orthorhombic WMoI4 [Cmc21, No. 36], temperature: 600, carriers: holes, doping: 19 / r²SCAN / best-to-worst-axis S²σ ratio at 600 K from AMSET, at the hole concentration that maximises the best-axis S²σ 1.4 / figure of merit zT at 600 K and optimal hole doping, using an assumed value of κ_l 0.04 / hole deformation potential 0.6 eV / high-frequency dielectric constant used as input to AMSET 5.1 / total (electronic + ionic) dielectric constant passed to AMSET 5.7 / effective polar phonon energy 16 meV